First-principles data

r²SCAN+rVV10 predicts that amorphous Ge–Te–Se–S (15 at.% Ge, 55 at.% Te, 6 at.% Se and 24 at.% S) (remark: a learned potential made the glass) has a mass per unit volume of 4.739 g/cm³, a modulus of elasticity of 17.427 GPa, an average CN of 2.380, an average bond length of 2.537 angstrom and a ΔEf of -0.042 eV atom⁻¹. r²SCAN+rVV10 gives amorphous Si-Zr-La-O-N (cation ratio Si:Zr:La = 66:19:15, N/(N+O) = 0.35) (remark: a learned potential made the glass) a volumetric mass density of 3.97 g/cm³. r²SCAN+rVV10 gives amorphous Ge23Sb11Se66 (remark: a learned potential made the glass) a volumetric mass density of 4.40 g/cm³. a learned potential gives amorphous Ge–Si–Te (11 at.% Ge, 10 at.% Si and 79 at.% Te) a density (d) of 5.126 g/cm³, an atomic number density of 27.661 atoms/nm³ and a mean coordination number (MCN) of 2.561.